SnPd<sub>2</sub>Te<sub>3</sub>Se<sub>3</sub> (Cm, monoclinic), neutral Se vacancy defect (Vac<sub>Se</sub>) (next to 2 Pd and 1 Sn), 27-atom supercell / SOGGA / electronic DOS in a window of about ±0.4 eV centered on the Fermi energy 0.472 states/eV per atom